DFT results

| formula | space group | system | functional | remark | result |
|---|---|---|---|---|---|
| LiScPb2O6 | R3 | -0.8% uniaxial strain along [11-20] | MACE-MPA-0 (machine-learned potential) | - | energy relative to the unstrained cell 0.348 meV/atom; uniaxial stress, positive in tension -1.056 GPa |
| Y2VAu3 | No. 166 | - | r²SCAN | - | magnetic moment 0.66 μB/atom |
| Co3NiRu4 | No. 229 | - | LDA | - | formation energy 0.35 eV/atom |
| MgSc2Ir | No. 123 | fixed MgSc2Ni cell | PBEsol | doubtful | resistivity from phonons at 300 K (in the basal plane) 41.06 μΩ cm; resistivity from phonons at 300 K (along c) 94.32 μΩ cm; electron-phonon coupling constant λ 0.761; electrons' mean free path at 300 K 4.091 nm |